First-principles data

HSE06 run on Cs2CdClI3 (space group Immm, #71) finished: theoretical direct band gap = 2.985 eV
MACE-MPA-0 (machine-learned potential) run on Hf4N3 (space group R-3m, #166) finished: cell volume per atom = 13.3 Å3/atom
LDA run on rhodochrosite (manganese(II) carbonate), uniaxial strain ε = +2% along [0001] finished: net magnetic moment μ = 0.00 μB per atom
LDA run on PuRu2 (space group P63/mmc, #194) finished: ΔHf = -0.15 eV per atom